Formula & System & Theory & Remark & Maximum zone-center phonon frequency (no LO-TO splitting) [1/cm] \\
\hline
tantalum diselenide & atomically thin sheet & SevenNet-0 (machine-learned potential) & without LO-TO splitting & 234 \\